First-principles data

Task: estimate the r2SCAN+rVV10 result for H/GaAs(110) with 17.7 H atoms nm⁻² adsorbed on the originally clean surface (1.35 nm^2 surface supercell) (remark: a rebuilt layer, which a real surface needn't reach; from a provisional projection).
Answer: mean H-As ICOHP (added H bonded to 1 As) -6.12 eV and mean H-As bond order ICOBI (added H bonded to 1 As) 0.95